Relaxed structures from a DFT study of interstitial Li at the B core of the 90° Shockley partial in BAs (F-43m)

They can include metastable forms and reference structures, such as a clean host or a free molecule. Learned potentials proposed many of the starting structures, and made any amorphous part.

The defect in the dipole's cell (As288B288Li, charge +1), relaxed in r2SCAN:
577
Lattice="16.5858 -16.6472 0.0114 18.557 16.6472 -0.0169 0 0 13.5337" pbc="T T T"
As 17.323 -14.204 0.021
B 19.234 -13.492 0.019
As 13.286 -11.441 0.016
As 19.15 -11.421 0.014
B 15.238 -10.737 0.017
B 21.067 -10.702 0.009
As 9.282 -8.679 0.017
As 15.204 -8.655 0.013
As 21.04 -8.648 0.008
B 17.162 -7.966 0.012
As 17.181 -5.89 0.012
As 22.987 -5.915 0.003
B 24.933 -5.26 0.019
B 7.256 -5.176 0.01
B 13.267 -5.177 0.008
B 19.145 -5.203 0.008
As 24.965 -3.209 0.03
As 7.186 -3.086 0.001
As 13.348 -3.09 0.008
As 19.227 -3.129 0.009
B 3.206 -2.434 0.022
B 15.362 -2.415 0.009
B 21.198 -2.449 0
As 15.584 -0.341 0.02
B 0.971 0.355 0.028
B 17.566 0.352 0.003
As 17.798 2.424 0.008
As 29.997 2.377 0.016
As 6.488 2.498 0.005
As 12.086 2.559 0.013
B 25.824 3.014 0.035
B 19.786 3.118 0.005
B 31.937 3.129 0.01
B 14.018 3.182 0.004
As 25.849 5.133 0.016
As 14.083 5.231 0.006
As 19.891 5.193 0.006
B 27.84 5.845 0.005
B 16.025 5.905 0.004
B 21.873 5.874 0.009
As 10.253 7.981 -0.008
As 16.054 7.964 0.005
As 21.905 7.96 0.006
B 12.192 8.639 0.014
B 17.994 8.659 0.002
B 23.874 8.651 0.01
As 12.183 10.677 0.031
As 17.974 10.729 0.001
As 23.856 10.747 0.003
B 14.104 11.373 -0.004
B 19.911 11.429 0.001
As 19.83 13.505 0
B 15.94 14.179 -0.007
B 26.907 -2.583 0.109
As 2.965 -0.343 0.055
B 6.722 0.386 0.079
B 11.639 0.571 0.28
As 27.213 -0.588 0.412
B 10.007 0.566 0.948
As 29.489 -0.556 1.544
As 9.372 2.618 1.502
B 10.283 -5.131 1.649
As 10.312 -3.015 1.591
B 7.36 5.97 1.639
As 14.406 -14.214 1.71
B 16.332 -13.499 1.713
As 16.236 -11.427 1.708
As 22.036 -11.392 1.692
B 12.257 -10.783 1.707
B 18.171 -10.73 1.706
As 12.238 -8.672 1.7
As 18.137 -8.658 1.703
As 23.931 -8.646 1.677
B 8.291 -7.966 1.71
B 14.213 -7.969 1.706
B 20.079 -7.962 1.7
B 25.875 -8.003 1.695
As 25.874 -5.975 1.705
As 14.232 -5.875 1.706
As 20.096 -5.898 1.7
As 8.291 -5.841 1.697
B 16.215 -5.195 1.705
B 22.046 -5.219 1.696
As 22.113 -3.152 1.697
As 4.224 -3.122 1.717
As 16.299 -3.115 1.708
B 29.701 -2.582 1.696
B 24.065 -2.492 1.714
B 6.178 -2.395 1.728
B 12.396 -2.355 1.682
B 18.288 -2.427 1.7
As 18.486 -0.353 1.691
As 24.238 -0.409 1.682
B 20.487 0.342 1.667
B 33.225 0.348 1.684
B 14.711 0.367 1.724
As 14.91 2.443 1.702
As 20.746 2.411 1.69
As 3.627 2.461 1.705
B 28.871 2.983 1.704
B 16.87 3.127 1.701
B 22.782 3.075 1.692
B 5.507 3.197 1.687
B 11.225 3.32 1.683
As 28.828 5.12 1.695
As 16.968 5.198 1.697
As 22.859 5.166 1.697
As 11.216 5.324 1.691
B 24.86 5.832 1.717
B 13.152 5.942 1.697
B 18.929 5.89 1.697
As 13.163 7.977 1.704
As 18.964 7.965 1.696
As 24.877 7.953 1.703
B 15.093 8.658 1.697
B 20.922 8.658 1.696
As 15.073 10.712 1.697
As 20.903 10.739 1.695
B 16.993 11.418 1.693
B 22.856 11.443 1.696
As 16.916 13.485 1.687
B 18.826 14.199 1.69
As 18.609 16.29 1.697
B 27.804 -5.321 1.754
As 27.799 -3.293 1.799
As 12.751 -0.284 1.762
B 3.902 0.382 1.763
As 26.738 2.314 1.776
As 5.916 -0.314 1.858
B 26.194 0.284 1.939
Li 8.057 0.695 1.925
As 9.915 -0.276 3.084
B 9.416 -2.322 3.3
As 32.275 -0.384 3.344
B 23.305 0.305 3.344
B 30.234 0.31 3.317
B 8.348 3.291 3.251
As 8.329 5.312 3.312
As 17.327 -14.203 3.405
B 19.236 -13.488 3.408
As 13.281 -11.449 3.397
As 19.149 -11.423 3.398
B 15.236 -10.743 3.398
B 21.069 -10.719 3.392
As 9.28 -8.683 3.399
As 15.204 -8.661 3.396
As 21.037 -8.663 3.39
B 11.251 -7.955 3.387
B 17.162 -7.969 3.394
B 22.969 -7.98 3.376
As 17.182 -5.893 3.393
As 22.973 -5.941 3.386
As 11.26 -5.837 3.37
B 24.914 -5.317 3.391
B 13.255 -5.161 3.398
B 19.144 -5.203 3.391
B 7.308 -5.115 3.398
As 24.929 -3.299 3.397
As 30.64 -3.209 3.408
As 13.316 -3.066 3.408
As 19.225 -3.131 3.389
As 7.292 -2.976 3.396
B 3.189 -2.438 3.402
B 15.347 -2.407 3.404
B 21.188 -2.446 3.386
As 21.353 -0.37 3.371
As 2.948 -0.345 3.423
As 15.564 -0.335 3.44
B 0.98 0.357 3.395
B 11.833 0.405 3.445
B 17.572 0.353 3.408
As 17.804 2.425 3.393
As 23.716 2.363 3.414
As 29.965 2.384 3.377
As 12.043 2.488 3.377
As 6.455 2.573 3.399
B 13.99 3.146 3.392
B 19.794 3.116 3.386
B 31.925 3.118 3.378
As 25.843 5.127 3.434
As 14.069 5.211 3.389
As 19.896 5.194 3.386
B 27.839 5.837 3.396
B 16.017 5.892 3.389
B 21.88 5.877 3.387
B 10.254 5.971 3.376
As 10.253 7.996 3.387
As 16.048 7.955 3.387
As 21.914 7.969 3.386
B 12.196 8.638 3.401
B 17.99 8.654 3.387
B 23.89 8.67 3.39
As 12.189 10.67 3.421
As 17.97 10.725 3.385
As 23.884 10.781 3.385
B 14.102 11.383 3.396
B 19.905 11.424 3.385
As 19.821 13.498 3.381
B 15.937 14.18 3.377
B 26.826 -2.595 3.507
B 25.814 3.008 3.477
B 6.88 0.562 3.732
As 26.514 -0.592 3.812
B 8.57 0.547 4.407
As 24.226 -0.565 4.929
As 9.189 2.522 4.922
B 33.215 0.346 5.048
B 7.369 5.959 5.031
As 14.391 -14.217 5.09
B 16.323 -13.505 5.095
As 16.231 -11.432 5.092
As 22.035 -11.383 5.092
B 12.281 -10.75 5.089
B 18.168 -10.734 5.091
As 12.253 -8.655 5.08
As 18.133 -8.664 5.087
As 23.936 -8.649 5.065
B 8.288 -7.97 5.091
B 14.222 -7.96 5.085
B 20.073 -7.972 5.082
B 25.874 -7.986 5.087
As 25.874 -5.956 5.096
As 14.24 -5.874 5.084
As 20.087 -5.911 5.083
As 8.29 -5.848 5.087
B 27.809 -5.306 5.124
B 16.221 -5.194 5.085
B 22.031 -5.242 5.077
B 10.277 -5.135 5.07
As 22.082 -3.193 5.078
As 4.217 -3.126 5.086
As 16.309 -3.118 5.087
As 10.298 -3.019 5.051
B 24.023 -2.578 5.074
B 29.66 -2.506 5.087
B 6.153 -2.376 5.086
B 12.345 -2.35 5.121
B 18.296 -2.426 5.083
As 18.498 -0.352 5.092
As 29.478 -0.412 5.056
B 20.477 0.347 5.071
B 3.834 0.374 5.122
B 14.593 0.373 5.146
As 14.894 2.441 5.093
As 20.734 2.418 5.083
As 3.631 2.462 5.089
B 16.865 3.123 5.083
B 22.751 3.097 5.084
B 28.953 3.087 5.096
B 5.514 3.22 5.102
B 11.131 3.178 5.058
As 11.177 5.238 5.063
As 16.966 5.197 5.081
As 22.849 5.18 5.084
As 28.879 5.174 5.083
B 13.123 5.901 5.081
B 18.929 5.887 5.079
B 24.846 5.856 5.101
As 13.148 7.95 5.088
As 18.965 7.962 5.078
As 24.872 7.963 5.087
B 15.085 8.638 5.079
B 20.922 8.654 5.078
As 15.073 10.692 5.078
As 20.903 10.736 5.075
B 16.991 11.415 5.076
B 22.854 11.44 5.076
As 16.92 13.488 5.071
B 18.832 14.199 5.074
As 18.621 16.291 5.064
As 27.797 -3.275 5.16
As 5.781 -0.296 5.196
As 12.518 -0.261 5.248
As 26.987 2.348 5.165
B 27.529 0.306 5.327
As 8.669 -0.272 6.414
B 9.134 -2.334 6.667
As 21.432 -0.379 6.729
As 32.352 -0.377 6.75
B 23.484 0.305 6.7
B 30.411 0.306 6.717
As 23.755 2.372 6.745
B 8.345 3.257 6.658
As 8.323 5.285 6.714
As 17.325 -14.204 6.79
B 19.237 -13.494 6.791
As 13.286 -11.441 6.784
As 19.151 -11.422 6.783
B 15.238 -10.737 6.785
B 21.068 -10.701 6.779
As 9.282 -8.679 6.784
As 15.204 -8.655 6.78
As 21.04 -8.648 6.775
B 11.257 -7.966 6.77
B 17.162 -7.966 6.78
B 22.977 -7.963 6.76
As 11.274 -5.86 6.754
As 17.181 -5.89 6.779
As 22.988 -5.915 6.77
B 24.933 -5.26 6.786
B 7.255 -5.174 6.778
B 13.266 -5.177 6.775
B 19.145 -5.203 6.775
As 24.965 -3.209 6.797
As 30.641 -3.226 6.763
As 7.188 -3.083 6.772
As 13.347 -3.09 6.778
As 19.227 -3.129 6.776
B 3.21 -2.43 6.792
B 15.361 -2.415 6.777
B 21.198 -2.449 6.767
As 2.981 -0.339 6.834
As 15.582 -0.341 6.792
B 0.98 0.356 6.8
B 17.565 0.352 6.772
As 17.798 2.424 6.776
As 29.997 2.377 6.784
As 6.49 2.49 6.776
As 12.068 2.554 6.79
B 25.824 3.014 6.802
B 19.786 3.118 6.773
B 31.937 3.129 6.778
B 14.005 3.179 6.775
As 25.849 5.133 6.783
As 14.079 5.228 6.775
As 19.891 5.193 6.773
B 27.84 5.845 6.772
B 10.25 5.948 6.751
B 16.022 5.903 6.772
B 21.873 5.875 6.776
As 10.252 7.978 6.759
As 16.053 7.963 6.773
As 21.905 7.96 6.773
B 12.191 8.637 6.781
B 17.994 8.659 6.77
B 23.874 8.653 6.778
As 12.182 10.676 6.798
As 17.975 10.73 6.768
As 23.857 10.749 6.771
B 14.104 11.373 6.763
B 19.912 11.431 6.768
As 19.834 13.507 6.768
B 15.939 14.179 6.76
B 26.907 -2.583 6.876
B 6.74 0.397 6.853
B 11.608 0.571 7.062
As 27.212 -0.588 7.179
B 9.954 0.567 7.753
As 29.488 -0.557 8.311
As 9.33 2.542 8.288
As 23.932 -8.648 8.444
B 10.281 -5.126 8.417
As 10.306 -3.008 8.359
B 12.39 -2.353 8.449
As 24.238 -0.408 8.449
B 20.488 0.342 8.434
B 11.18 3.308 8.449
B 7.362 5.968 8.407
As 14.407 -14.213 8.478
B 16.333 -13.499 8.481
As 16.236 -11.428 8.475
As 22.039 -11.395 8.459
B 12.257 -10.783 8.474
B 18.172 -10.73 8.473
As 12.238 -8.672 8.467
As 18.138 -8.659 8.47
B 8.291 -7.965 8.477
B 14.213 -7.969 8.473
B 20.079 -7.962 8.467
B 25.875 -8.003 8.461
As 25.874 -5.975 8.472
As 14.232 -5.875 8.473
As 20.096 -5.898 8.467
As 8.291 -5.84 8.464
B 27.804 -5.321 8.521
B 16.215 -5.195 8.472
B 22.046 -5.218 8.463
As 22.113 -3.152 8.464
As 4.24 -3.105 8.485
As 16.299 -3.115 8.475
B 29.701 -2.582 8.463
B 24.065 -2.492 8.481
B 6.196 -2.367 8.498
B 18.288 -2.427 8.467
As 18.487 -0.354 8.458
As 12.733 -0.283 8.533
B 33.228 0.348 8.452
B 3.959 0.377 8.536
B 14.7 0.366 8.492
As 26.739 2.314 8.543
As 14.904 2.442 8.468
As 20.747 2.411 8.457
As 3.637 2.456 8.474
B 28.871 2.983 8.471
B 16.866 3.127 8.468
B 22.782 3.075 8.459
B 5.514 3.198 8.455
As 28.828 5.12 8.462
As 16.967 5.198 8.464
As 22.859 5.166 8.463
As 11.206 5.311 8.458
B 24.86 5.833 8.484
B 13.144 5.936 8.464
B 18.928 5.891 8.464
As 13.16 7.972 8.471
As 18.965 7.967 8.463
As 24.878 7.953 8.47
B 15.09 8.656 8.464
B 20.924 8.662 8.463
As 15.072 10.711 8.464
As 20.908 10.745 8.462
B 16.993 11.418 8.46
B 22.862 11.455 8.463
As 16.917 13.485 8.454
B 18.827 14.2 8.458
As 18.613 16.291 8.465
As 27.799 -3.293 8.566
As 6.027 -0.269 8.639
B 26.194 0.284 8.706
As 9.85 -0.239 9.79
B 8.349 3.281 10.008
B 22.969 -7.979 10.141
As 11.259 -5.836 10.136
B 9.404 -2.299 10.059
As 21.353 -0.37 10.138
As 32.274 -0.384 10.11
B 23.305 0.305 10.111
B 30.233 0.31 10.083
As 29.965 2.384 10.144
As 12.031 2.484 10.135
B 31.925 3.118 10.144
As 8.331 5.303 10.076
B 10.251 5.971 10.141
As 19.825 13.501 10.147
B 15.937 14.18 10.143
As 17.33 -14.203 10.171
B 19.24 -13.489 10.173
As 13.281 -11.449 10.164
As 19.15 -11.424 10.164
B 15.236 -10.743 10.164
B 21.07 -10.719 10.157
As 9.28 -8.683 10.165
As 15.204 -8.661 10.162
As 21.038 -8.663 10.156
B 11.251 -7.955 10.154
B 17.162 -7.969 10.161
As 17.182 -5.893 10.16
As 22.973 -5.941 10.152
B 24.914 -5.317 10.157
B 13.254 -5.16 10.165
B 19.144 -5.203 10.158
B 7.308 -5.113 10.165
As 24.929 -3.299 10.164
As 30.64 -3.209 10.174
As 13.314 -3.065 10.173
As 19.225 -3.132 10.156
As 7.296 -2.976 10.159
B 3.194 -2.434 10.168
B 15.345 -2.407 10.17
B 21.188 -2.446 10.152
As 2.967 -0.341 10.182
As 15.561 -0.335 10.204
B 0.991 0.358 10.159
B 11.793 0.399 10.206
B 17.571 0.353 10.174
As 17.803 2.425 10.157
As 23.716 2.363 10.181
As 6.468 2.561 10.158
B 25.814 3.008 10.244
B 13.98 3.144 10.156
B 19.794 3.116 10.151
As 25.843 5.127 10.201
As 14.066 5.209 10.154
As 19.896 5.195 10.153
B 27.839 5.838 10.163
B 16.015 5.891 10.155
B 21.88 5.878 10.153
As 10.252 7.995 10.153
As 16.048 7.955 10.154
As 21.914 7.97 10.152
B 12.195 8.638 10.167
B 17.989 8.654 10.154
B 23.89 8.672 10.157
As 12.189 10.67 10.188
As 17.971 10.725 10.151
As 23.885 10.783 10.151
B 14.102 11.383 10.162
B 19.907 11.426 10.151
B 26.826 -2.595 10.274
B 6.919 0.566 10.458
As 26.514 -0.592 10.578
B 8.564 0.57 11.15
As 24.226 -0.565 11.696
As 9.192 2.529 11.684
As 12.253 -8.655 11.846
As 23.935 -8.647 11.829
B 20.073 -7.972 11.848
As 14.24 -5.874 11.85
As 20.087 -5.912 11.849
B 22.031 -5.242 11.843
B 10.276 -5.13 11.834
As 22.082 -3.193 11.844
As 10.297 -3.011 11.806
B 24.023 -2.579 11.84
B 6.155 -2.373 11.849
B 18.296 -2.426 11.849
As 29.478 -0.412 11.822
B 20.477 0.347 11.838
B 33.215 0.346 11.813
As 20.734 2.418 11.849
B 16.866 3.123 11.847
B 11.134 3.18 11.822
As 11.179 5.239 11.827
As 16.966 5.197 11.846
B 13.124 5.902 11.846
B 18.93 5.887 11.845
B 7.368 5.962 11.79
As 18.965 7.963 11.844
B 15.086 8.638 11.845
B 20.923 8.654 11.845
As 15.073 10.692 11.844
As 20.903 10.736 11.841
B 16.991 11.415 11.842
B 22.855 11.441 11.842
As 16.92 13.488 11.837
B 18.832 14.199 11.838
As 18.621 16.291 11.825
As 14.391 -14.217 11.856
B 16.323 -13.505 11.86
As 16.231 -11.432 11.858
As 22.037 -11.385 11.857
B 12.281 -10.75 11.855
B 18.168 -10.734 11.856
As 18.133 -8.664 11.854
B 8.289 -7.969 11.858
B 14.222 -7.96 11.852
B 25.874 -7.986 11.853
As 25.874 -5.956 11.863
As 8.29 -5.847 11.852
B 27.809 -5.305 11.89
B 16.221 -5.194 11.851
As 27.797 -3.274 11.927
As 4.219 -3.125 11.851
As 16.309 -3.118 11.852
B 29.66 -2.506 11.854
B 12.344 -2.349 11.887
As 18.498 -0.352 11.857
As 5.794 -0.289 11.934
B 3.84 0.374 11.89
B 14.59 0.373 11.908
As 26.987 2.348 11.932
As 14.895 2.441 11.853
As 3.633 2.462 11.855
B 22.751 3.097 11.85
B 28.953 3.087 11.863
B 5.518 3.217 11.852
As 22.849 5.18 11.851
As 28.879 5.174 11.85
B 24.846 5.856 11.868
As 13.148 7.951 11.854
As 24.872 7.963 11.853
As 12.514 -0.261 11.998
B 27.529 0.307 12.094
As 8.691 -0.284 13.143
B 9.141 -2.344 13.436
B 8.346 3.275 13.41
B 11.257 -7.965 13.536
B 22.977 -7.963 13.525
As 11.274 -5.858 13.517
As 30.641 -3.225 13.529
As 21.432 -0.379 13.495
As 32.353 -0.376 13.515
B 23.484 0.305 13.467
B 30.411 0.305 13.483
As 23.754 2.373 13.512
As 8.32 5.3 13.475
B 10.252 5.95 13.516
